According to LDA, an indium substitutional on mercury (next to 1 S and 3 Te) in Hg2 S1 Te1 (space group R3m, no. 160) (1/14 substitution) has a density of states within about 0.4 eV of the Fermi level of 0.099 states/eV per atom.

At the PBEsol level, a neutral P vacancy (next to 3 Al and 1 In) in InAl2P2As (space group P3m1) (24-atom cell) (remark: doubtful: the moment doesn't fit the electron count, so bands are partly filled on this k-mesh) shows a net spin moment of the cell of 0.776 μB and a largest spin moment on one atom of 0.040 μB.

At the PET-OMAD-S (machine-learned potential) level, the bismuth antimonide(11-20) surface (space group R3m, no. 160) (slab thickness = 8.9 Å) shows a surface energy of 0.37 J/m2.

According to PBEsol, a sulfur substitutional on selenium (next to 3 Cd and 3 Sn) in Cd2 Se2 Sn1 Te1 (space group P3m1, no. 156) (1/8 substitution) has a density of states within about 0.4 eV of the Fermi level of 0.135 states/eV per atom.

According to PBEsol, the wurtzite indium mononitride(11-20) surface (slab thickness = 7.1 Å) has an ionization energy of 5.39 eV.

At the optB88-vdW level, a two-dimensional structure of α-titanous chloride (2L) shows a cleavage energy of 0.38 J/m2.

At the rVV10 level, the (110) surface of AlSb (space group F-43m) (4.4 Å film) shows an electron affinity of 3.75 eV. Experiment gives it an electron affinity of 3.65 eV (single crystal, (110) face, photoelectric threshold minus gap).

At the PET-MAD-S 1.6 (machine-learned potential) level, As1 Ca4 I2 P1 (space group C2/m, no. 12) shows a volume of 30.4 Å³/atom.